Simulation summary

Compound, Symmetry, Theory, Absolute value of eQV_zz/h at the chlorine nucleus [MHz], Position of the highest-frequency peak in the chlorine NQR spectrum [MHz], Principal EFG component Vzz at the F site [×10²¹ V/m²], ηQ(F)
Ba₂ClF₂I, "P4mm, No. 99", r²SCAN+rVV10, 5.26, 2.63, 0.65, 0.36